DFT results

formula  space group  system  theory  result
tetragonal Ba2Zn2AsSbF2  P4mm  Zn-site Au (AuZn), substituted fraction x = 1/8  r2SCAN+SOC  calculated gap between filled and empty levels 0.000 eV
LaScGa6  P4/mmm  In substituting for Ga (next to 8 Ga and 4 La), 1 in 24  r2SCAN-L  density of states within about 0.4 eV of the Fermi level 0.445 states/eV per atom